PBEsol ΔSCF on r2SCAN+rVV10 geometries run on bare w-ZnO(10-10), surface Zn atom (bonded to 3 O, and to Cl of the adsorbate; 0.2 Å below the adsorbate-free surface's top heavy atom; one of 2 alike) beside reacted BCl3 (split into BCl2 (on O and Zn) and Cl (on Zn)), adsorbed at an areal density of 0.75/nm² (remark: its lab check passed, but had no case like this; other products may be lower) finished: ΔBE(Zn 2p3/2) vs. the substrate peak = 0.64 eV